Simulation summary

VW2S3Se3, two-dimensional crystal; DFT-r2SCAN; net magnetization 0.11 μ_B/atom
NaLaFeTaO6 (F-43m), at 6 gigapascals; PBEsol+U; net magnetization 0.50 μ_B/atom